DFT results

With PBEsol at r²SCAN's lattice, we obtain for a magnesium atom occupying a zinc lattice site (Mg_Zn) in InGaZnO₄ (#10) (Ga and Zn ordered in rows, charge 0, Cs symmetry, atom: the defect's Mg, with 5 O as neighbours) a single-atom (Einstein) wavenumber (stiffest axis, with all other atoms held) of 396 cm-1.

Calculations on the lithium-vacancy pair (Liᵢ–V_Si) in alpha-quartz SiO₂ (in its lowest form at each charge) with HSE06 (remark: the supercell may bias an open shell's anisotropy; it may have changed its form; not checked against measurements) yield a change in formation energy at +2% biaxial strain in the (001) plane (charge -2, Fermi level at the valence band top) of -270 meV.

Calculations on an ordered monolayer of the phosphonic acid C11H25O4P (R-PO(OH)2 → RPO3H* + H*, R = 11-hydroxyundecyl, H* on a surface anion) on bare α-Al₂O₃(0001) slab with BEEF-vdW on rev-vdW-DF2 geometries (remark: this kind of calculation missed its lab check; at one density or more, protons moved, so the layer isn't quite the equation's product; at one density or more, includes a rearrangement of the surface) yield a packing density with the lowest energy per molecule (out of 2.56, 3.41 and 5.11) of 2.56 molecules/nm².

With harmonic transition-state theory on r²SCAN+rVV10//rev-vdW-DF2, we obtain for the reaction Mo(acac)* → Mo(CH3C(O)CHC(CH2)O)* + H* on Mo(321) (acac: acetylacetonate) (remark: the same calculation in rev-vdW-DF2 missed its lab check on barriers) a log10 of the forward rate constant in s⁻¹ (200 °C) of 8.7, a log10 of the forward rate constant in s⁻¹ (300 °C) of 9.4, a log10 of the forward rate constant in s⁻¹ (400 °C) of 9.9 and a log10 of the backward rate constant in s⁻¹ (300 °C, per site at unit coverages) of 1.7.

With r²SCAN ΔSCF on r²SCAN+rVV10 geometries, we obtain for an Al atom (bonded to 2 C and Cl, and to N of the surface) of intact adsorbed AlMe2Cl on β-Si₃N₄ (0001) with surface densities of 6.0 nm⁻² for NH₂ and 6.0 nm⁻² for NH (coverage 0.67 per nm²) (remark: its lab check passed, but had no case like this; its calibration, in a metal, may not carry over) a core-level Al 2p3/2 binding energy (from the vacuum level of the adsorbate-free surface, calibrated to one measured line) of 77.04 eV.

Calculations on the reaction O-H* + HfCp2Me2 → O-Hf(C5H5)2Me* + CH4 (HfCp2Me2 = bis(cyclopentadienyl)dimethylhafnium) at a full inhibitor layer of aniline (bound by aniline + OH* → C6H6N* + H2O; 4.2 per nm²), less one molecule per cell, on a-HfO₂ (6.7 OH/nm²) (1.19 nm² cell, gas at 10 Pa) with transition-state theory on ωB97M-V//r²SCAN+rVV10 (remark: not checked against measurements; one patch of a glass that a learned potential made; with estimated vibrations) yield a log10 of the rate constant of the reaction from the adsorbed state in s⁻¹ (250 °C) of -9.0.

Calculations on an inhibitor layer of dichlorodimethylsilane (bound by SiMe2Cl2 → SiC2H5Cl2* + ½ H2) on bare ruthenium(0001) (1.57 nm² cell) with rev-vdW-DF2//r²SCAN+rVV10 (remark: r2SCAN+rVV10 missed its lab check on layers' densities and losses; a denser layer of further products may form; a molecule has in effect broken) yield a saturation coverage (until sites run out or further molecules gain over 0.6 eV less than the first) of 2.5 molecules per nm².

With ωB97M-V/SMD//B3LYP-D4, we obtain for Si–O scission by HF₂⁻(aq) at the SiF₂-O linkage of the ring cluster SiF₂O(SiH₂O)₂ representing strained SiO₂ (3 further explicit waters, etchant at 1 mol/L, an alternative to the lowest path found, associative path) (remark: this method missed its lab check) a Gibbs energy barrier at 25 °C (largest rise from the reactants or any minimum reached first) of 18.1 kJ/mol.